First-principles data

At the r2SCAN+SOC level, the (11-20) face of Ca2SnTe3 (space group No. 164) (13.4 Å film) shows an EA of 3.05 eV.

At the r2SCAN+SOC level, Si substituting for Bi in La3CoBi (space group R-3m) (1 in 7) shows an average DOS within approximately ±0.4 eV of the Fermi level of 0.841 states/eV per atom.